- SC16 GaAs [Pa-3], neutral Ga-on-As antisite, 32-atom cell, Ga-rich: PBE+D4 (remark: doubtful: it includes the strain energy of another functional's geometry) defect formation enthalpy ΔH_f 0.7 eV
- rock-salt MgS [Fm-3m], neutral Mg vacancy, 32-atom cell, Mg-rich: r2SCAN defect formation enthalpy ΔH_f 6.0 eV
- InGa2AlO6 (indium gallium aluminum oxide) [Cm], neutral oxygen-site vacancy (next to 2 Ga), 30-atom cell, from the pure elements: PBE (remark: doubtful: it includes the strain energy of another functional's geometry) defect formation enthalpy ΔH_f 3.4 eV
- Ti5NbN6 (titanium niobium nitride) [C2/m], neutral interstitial carbon, 36-atom cell, from the pure elements: r2SCAN (remark: doubtful: it includes the strain energy of another functional's geometry) defect formation enthalpy ΔH_f 5.7 eV
- NbMoC2 (niobium molybdenum carbide) [P-3m1], neutral niobium on the molybdenum site, 36-atom cell, from the pure elements: PBEsol defect formation enthalpy ΔH_f -0.5 eV
- willemite-II Si3N4, neutral interstitial lithium, 28-atom cell, from the pure elements: PBEsol defect formation enthalpy ΔH_f 4.1 eV
- In3AsSb2 [Cm], neutral arsenic on the antimony site, under +2.25% of biaxial strain in the (001) plane, 30-atom cell, from the pure elements: LDA (remark: doubtful: it includes the strain energy of another functional's geometry) defect formation enthalpy ΔH_f -0.1 eV
- Cs4IrPtF12 (cesium iridium platinum fluoride) [P-3m1], neutral interstitial hydrogen, 36-atom cell, from the pure elements: PBE defect formation enthalpy ΔH_f 0.0 eV
- VNiSi (vanadium nickel silicide) [F-43m], neutral nickel on the silicon site, 24-atom cell, from the pure elements: PET-OMat-S (machine-learned potential) defect formation enthalpy ΔH_f 1.0 eV
- Ge6Si [C2/m], neutral silicon-site vacancy, 56-atom cell, Si-rich: PW91 (remark: doubtful: it includes the strain energy of another functional's geometry) defect formation enthalpy ΔH_f 1.7 eV
- NbWAl6 [P4/mmm], neutral Nb vacancy, 32-atom cell, from the pure elements: PBEsol defect formation enthalpy ΔH_f 2.3 eV
- CoNiAl2 intermetallic [Pmma], neutral cobalt on the nickel site, 32-atom cell, from the pure elements: PET-OMat-S (machine-learned potential) defect formation enthalpy ΔH_f 0.1 eV
- Li3Ag3Sn2 [Pmm2], neutral Sn vacancy (site 1 of 2), under -1% of biaxial strain in the (001) plane (on the ordered crystal's own axes), 32-atom cell, from the pure elements: r2SCAN defect formation enthalpy ΔH_f 1.2 eV
- Ge8S2Se3Te3 [Pm], neutral germanium-site vacancy (site 5 of 8), 32-atom cell, from the pure elements: LDA (remark: doubtful: it includes the strain energy of another functional's geometry) defect formation enthalpy ΔH_f 1.1 eV
- Ga4AlAs5 (gallium aluminum arsenide) [Cm], neutral arsenic-site vacancy (site 3 of 5), 30-atom cell, from the pure elements: SevenNet-l3i5 (machine-learned potential) defect formation enthalpy ΔH_f 3.2 eV
- BN [P-6m2], neutral interstitial lithium, 48-atom cell, B-rich: LDA (remark: doubtful: it includes the strain energy of another functional's geometry) defect formation enthalpy ΔH_f 1.7 eV
- MgZnO2 (magnesium zinc oxide) [P-4m2], neutral oxygen-site vacancy, 32-atom cell, from the pure elements: MACE-MPA-0 (machine-learned potential) defect formation enthalpy ΔH_f 5.3 eV
- TiSSe, neutral selenium on the sulfur site in a sheet, 36-atom cell, from the pure elements: PBEsol (remark: doubtful) defect formation enthalpy ΔH_f 0.4 eV
- BaNbO3 (barium niobium oxide) [P63/mmc], neutral interstitial hydrogen, 30-atom cell, from the pure elements: SevenNet-l3i5 (machine-learned potential) defect formation enthalpy ΔH_f 1.2 eV
- Ag3Sb (silver antimonide) [Pmmn], neutral silver self-interstitial, 32-atom cell, Ag-rich: PBE defect formation enthalpy ΔH_f 1.9 eV
- TiNbCuAl5 intermetallic [P4/mmm], neutral aluminum on the titanium site, 32-atom cell, from the pure elements: r2SCAN defect formation enthalpy ΔH_f 0.6 eV
- ZrTiN2 (zirconium titanium nitride) [Cmmm], neutral nitrogen-site vacancy (site 2 of 4), 32-atom cell, from the pure elements: r2SCAN (remark: doubtful) defect formation enthalpy ΔH_f 3.3 eV
- YInN2 (yttrium indium nitride) [R-3m], neutral interstitial oxygen, 28-atom cell, from the pure elements: PBEsol defect formation enthalpy ΔH_f 0.1 eV
- CdHgTe2 (cadmium mercury telluride) [P3m1], neutral interstitial hydrogen, 36-atom cell, from the pure elements: MACE-MPA-0 (machine-learned potential) defect formation enthalpy ΔH_f 0.9 eV